{"compound": "Y2Rh5Zn5", "space_group": "Pmmm", "method": "r2SCAN", "resistivity times mean free path along worst axis [×10⁻¹⁶ Ω m²]": 27.3}
{"compound": "ScCuGa2", "space_group": "Pnma, #62", "method": "r2SCAN", "resistivity times mean free path along worst axis [×10⁻¹⁶ Ω m²]": 36.7}